crystal, case, method, remark, result
CH3C(CH2)OH/CoSi2(110) with mixed Co/Si termination, -, detailed balance with unit sticking on rev-vdW-DF2, this method missed its lab check on binding energies, log10 of the desorption rate constant in s⁻¹ at 200 °C 5.3; log10 of the desorption rate constant in s⁻¹ at 300 °C 7.6; log10 of the desorption rate constant in s⁻¹ at 400 °C 9.1
"hydroxylated monoclinic ZrO2(-111), with 4.5 bridging OH per nm²", "reaction [C6H5N]H* + HfCl4 → [C6H5N]HfCl3* + HCl at a full inhibitor layer of aniline (bound by aniline + OH* → C6H6N* + H2O; 2.3 per nm²), less one molecule per cell,, 1.33 nm² cell, gas at 10 Pa", transition-state theory on r2SCAN+rVV10, "not checked against measurements; a higher saddle may lie on the way; from a constrained structure, not a true saddle; with estimated vibrations", "log10(r_net / s⁻¹) per site at 150 °C, competing reactions neglected -5.3; log10(r_net / s⁻¹) per site at 250 °C, competing reactions neglected -1.8; log10(r_net / s⁻¹) per site at 350 °C, competing reactions neglected 0.6"